DFT results

When monoclinic ordered Zn₀.₃Cd₀.₅Hg₀.₂Se₀.₂Te₀.₈ (No. 6) is calculated with PET-OMat-S (machine-learned potential), the S-wave velocity of the polycrystalline material is 1.629 km s⁻¹ and the Debye temperature from elastic constants is 169.1 K. When orthorhombic Cu₄AgPtNi₂ (No. 25) is calculated with SevenNet-l3i5 (machine-learned potential), the S-wave velocity of the polycrystalline material is 2.025 km s⁻¹ and the Debye temperature from elastic constants is 290.3 K. We ran MACE-MPA-0 (machine-learned potential) on tetragonal AuAgIr₂Ti₈ (No. 139) and found that its S-wave velocity of the polycrystalline material is 2.675 km s⁻¹ and its Debye temperature from elastic constants is 352.0 K. We ran HSE06 on trigonal Ir₉Nb₂Hf (No. 164) and found that its S-wave velocity of the polycrystalline material is 3.392 km s⁻¹ and its Debye temperature from elastic constants is 455.6 K. When Cs3K2RbS6 (Imm2) is calculated with MACE-MPA-0 (machine-learned potential) (remark: doubtful: it relaxed to a cell whose proportions differ from the given one's by over 8%), the S-wave velocity of the polycrystalline material is 1.425 km s⁻¹ and the Debye temperature from elastic constants is 139.3 K. We ran HSE06 on monoclinic TiCsTeSe (No. 9) and found that its S-wave velocity of the polycrystalline material is 1.120 km s⁻¹ and its Debye temperature from elastic constants is 108.8 K. We ran SevenNet-l3i5 (machine-learned potential) on Y6IrRhO14 (C2) and found that its S-wave velocity of the polycrystalline material is 3.071 km s⁻¹ and its Debye temperature from elastic constants is 431.4 K. When monoclinic Al₈Pd₄FeMn (No. 10) is calculated with PET-OMat-S (machine-learned potential), the S-wave velocity of the polycrystalline material is 3.118 km s⁻¹ and the Debye temperature from elastic constants is 420.3 K. When In6BiSb2Se3 (C2/m) is calculated with PBEsol, the S-wave velocity of the polycrystalline material is 1.910 km s⁻¹ and the Debye temperature from elastic constants is 213.6 K. When Fe6ZrGe4 (R-3m) is calculated with PBEsol (remark: not the ground state), the S-wave velocity of the polycrystalline material is 2.934 km s⁻¹ and the Debye temperature from elastic constants is 418.3 K. We ran PBEsol on monoclinic ZrHfN (No. 10) and found that its S-wave velocity of the polycrystalline material is 2.606 km s⁻¹ and its Debye temperature from elastic constants is 348.0 K. When monoclinic WNb₅Ta (No. 8) is calculated with PET-OMAD-S (machine-learned potential), the S-wave velocity of the polycrystalline material is 1.664 km s⁻¹ and the Debye temperature from elastic constants is 217.3 K. We ran MACE-MPA-0 (machine-learned potential) on triclinic ordered FeSbSe₀.₂₅S₀.₇₅ (No. 1) and found that its S-wave velocity of the polycrystalline material is 3.333 km s⁻¹ and its Debye temperature from elastic constants is 427.5 K. We ran MACE-MPA-0 (machine-learned potential) on Na3LiMn2Br4Cl4 (Pm) and found that its S-wave velocity of the polycrystalline material is 1.722 km s⁻¹ and its Debye temperature from elastic constants is 191.6 K. We ran r2SCAN on orthorhombic Sn₂GeN₄ (No. 74) and found that its S-wave velocity of the polycrystalline material is 4.026 km s⁻¹ and its Debye temperature from elastic constants is 579.5 K. When triclinic ordered ZnSi₀.₅Ge₀.₅P₁.₅Sb₀.₅ (No. 1) is calculated with r2SCAN, the S-wave velocity of the polycrystalline material is 3.369 km s⁻¹ and the Debye temperature from elastic constants is 401.2 K.